First-principles data

At the r2SCAN+D3(BJ) level, In2SSe2 (space group R3m) (lattice parameters set to Sb2SSe2 values) shows a calculated VBM–CBM gap of 0.66 eV. According to r2SCANh, In3GaSb4 (space group I212121) has a calculated VBM–CBM gap of 0.40 eV.